HSE gives Cs₂Y₁₀Ta₂O₂₁ in P2₁/m, monoclinic a calculated band gap of 4.36 eV.

r²SCAN gives the (110) surface plane of Bi₂O₃ (bismuth oxide) in I2₁3, cubic (remark: perhaps lowered by a distortion) a surface energy of 0.24 J/m².